Simulation summary

DFT (PBE) run on WZrGe₂Si₂ [Amm2] finished: density of states within about 0.2 eV of the Fermi level = 0.362 states/eV per atom
DFT (PBE) run on CaLi₂Si(110) surface [P4/mmm], d_slab = 7.5 Å (remark: doubtful) finished: density of states within about 0.2 eV of the Fermi level = 0.672 states/eV per atom
DFT (PBEsol) run on TaTiGe₂(010) surface [Amm2], d_slab = 9.0 Å finished: density of states within about 0.2 eV of the Fermi level = 0.795 states/eV per atom
DFT (PBE) run on RuNi [C2/m], (100) surface, 4.2 Å film finished: density of states within about 0.2 eV of the Fermi level = 1.779 states/eV per atom
DFT (PBE) run on B2 ruthenium aluminide(110) surface [Pm-3m], d_slab = 10.6 Å finished: density of states within about 0.2 eV of the Fermi level = 0.990 states/eV per atom
rev-vdW-DF2 run on TaC [F-43m], (110) surface, 3.4 Å film finished: density of states within about 0.2 eV of the Fermi level = 1.202 states/eV per atom
RPBE run on Nb₂AsP(010) surface [Imm2], d_slab = 8.5 Å finished: density of states within about 0.2 eV of the Fermi level = 0.719 states/eV per atom
DFT (LDA) run on MgCuAl2 [Cmcm] finished: density of states within about 0.2 eV of the Fermi level = 0.272 states/eV per atom